Simulation summary

orthorhombic SrC<sub>2</sub>O<sub>2</sub>N<sub>2</sub> [Aea2, #41] | a learned potential, which relaxed it where DFT didn't | MLIP equilibrium volume V<sub>0</sub> 11.77 Å^3/atom | E<sub>form</sub> (relaxed and evaluated with an ML potential) -1.278 eV/atom | energy above the convex hull after relaxation with a machine-learned potential alone 125 meV/atom
monoclinic PbCoSe<sub>2</sub>O<sub>6</sub> [P2<sub>1</sub>, #4] | a learned potential, which relaxed it where DFT didn't | MLIP equilibrium volume V<sub>0</sub> 13.64 Å^3/atom | E<sub>form</sub> (relaxed and evaluated with an ML potential) -1.095 eV/atom | energy above the convex hull after relaxation with a machine-learned potential alone 53 meV/atom